Compound  Space group  System  Functional  Remark  Result
single Y impurity atom in glassy SiOₓ with x = 1.5  -  charge state q = +3, electron chemical potential at midgap, average over the cells' most stable sites  DFT-r2SCAN  not checked against measurements; the glass is a bond-switching model; the glass settled further in some cells  solution energy with respect to elemental bulk Y 2.61 eV; solution energy (atomic Y reference) -1.50 eV
Nb2N  P-31m  interstitial F, most stable site, F taken from HF with release of H2  RPBE on rescaled r²SCAN geometries  not checked against measurements  solution energy E_sol excluding zero-point energy 2.66 eV; solution energy with zero-point vibrational energy (ZPVE) evaluated at the r2SCAN level 2.64 eV
amorphous Si₄O₅N₂ with one added W atom  -  charge state q = 0, lowest-energy site per supercell, averaged over supercells  HSE06 on r²SCAN geometries  not checked against measurements; a learned potential made the glass  solution energy (atomic W reference) -3.51 eV
Ta₄N₃  I4/mmm  Re substitutional on Ta (Re_Ta), B1-derived structure with ordered vacancies, energetically preferred inequivalent site  optB86b-vdW on r²SCAN geometries  not checked against measurements  solution energy of Re relative to bulk Re and bulk Ta 2.20 eV
Nb4N3  I4/mmm  Ir on N's site, the lowest of the inequivalent sites  RPBE on r²SCAN geometries  not checked against measurements  dissolution energy of Ir with bulk Ir and N₂ as reference states 6.17 eV
NbSi2  P6222  Mo on Nb's site, rich limits set by the pure elements or spontaneous vacancies, ignoring other compounds  PBEsol on r²SCAN geometries  not checked against measurements  solution energy of Mo under Nb-rich conditions, relative to bulk Mo 0.36 eV; solution energy of Mo under Si-rich conditions, relative to bulk Mo -1.62 eV
TiAlN₂  I4₁/amd  Re substitutional on Ti (Re_Ti), chemically ordered alloy  PBEsol on r²SCAN geometries  not checked against measurements  solution energy of Re relative to bulk Re and bulk Ti 3.98 eV
NiSi2  Fm-3m  Pt on Ni's site  RPBE on r²SCAN geometries  not checked against measurements  solution energy of Pt relative to bulk Pt and bulk Ni -0.05 eV
ditantalum nitride (Ta₂N)  P3̄1m  Rh substitutional on Ta (Rh_Ta)  optB86b-vdW on r²SCAN geometries  not checked against measurements  solution energy of Rh relative to bulk Rh and bulk Ta 2.12 eV
platinum dialuminide (PtAl₂)  Fm3̄m  Br at an interstitial site (Brᵢ), lowest-energy site, Br kicks out Pt and occupies its site, Br coordinated by 8 Al and 1 Pt, host Pt displaced off-lattice, Br referenced to HBr with H₂ as by-product  r²SCAN+rVV10 on rescaled r²SCAN geometries  not checked against measurements; the lowest interstitial has a host atom off its site, which may take a high barrier to reach; in the undisturbed crystal it would dissolve less, bind to vacancies much more strongly and perhaps move faster  solution energy E_sol excluding zero-point energy 1.45 eV; solution energy with zero-point vibrational energy (ZPVE) evaluated at the r2SCAN level 1.44 eV
titanium disilicide (TiSi₂)  Cmcm  Os substitutional on Ti (Os_Ti)  PBEsol on r²SCAN geometries  not checked against measurements  solution energy of Os relative to bulk Os and bulk Ti 2.86 eV
Ta₄N₅  I4/m  Mg substitutional on Ta (Mg_Ta), element-rich limits at μ_i = μ_i(pure element) or where a vacancy formation energy reaches zero, other compounds neglected  DFT-r2SCAN  not checked against measurements  solution energy of Mg under Ta-rich conditions, relative to bulk Mg -0.14 eV; solution energy of Mg under N-rich conditions, relative to bulk Mg -2.10 eV
an extra Ru atom in amorphous MgAl2O4  -  charge +1, Fermi level at mid-gap, mean over cells' lowest sites  HSE06 on r²SCAN geometries  not checked against measurements; a learned potential made the glass  solution energy (atomic Ru reference) -2.00 eV
an extra Li atom in amorphous W39Si23N38  -  relaxed from the largest voids, mean over sites  DFT-r2SCAN  not checked against measurements; a learned potential made the glass; the glass settled further at some sites  solution energy with respect to elemental bulk Li -1.34 eV
divanadium nitride (V₂N)  P3̄1m  Ge substitutional on vanadium (Ge_V), element-rich limits at μ_i = μ_i(pure element) or where a vacancy formation energy reaches zero, other compounds neglected  optB86b-vdW on r²SCAN geometries  not checked against measurements  solution energy of Ge under V-rich conditions, relative to bulk Ge 3.42 eV; solution energy of Ge under N-rich conditions, relative to bulk Ge 1.77 eV
tungsten carbide (WC)  P6̄m2  Bi substitutional on C (Bi_C), element-rich limits at μ_i = μ_i(pure element) or where a vacancy formation energy reaches zero, other compounds neglected  PBEsol on r²SCAN geometries  not checked against measurements  solution energy of Bi under W-rich conditions, relative to bulk Bi 10.96 eV; solution energy of Bi under C-rich conditions, relative to bulk Bi 11.45 eV
hafnium monocarbide (HfC)  Fm3̄m  Os substitutional on Hf (Os_Hf)  optB86b-vdW on r²SCAN geometries  not checked against measurements  solution energy of Os relative to bulk Os and bulk Hf 4.29 eV
amorphous Zr2Al2O7  -  one Ne atom, at one cell's lowest site, centred 2.14 Å from the nearest atom of the undisturbed glass, closest contact Ne to O 2.36 Å  PBE0-D3(BJ) on r²SCAN+rVV10 geometries  not checked against measurements; a learned potential made the glass  solution energy (relative to the free gas, negative if bound) 1.06 eV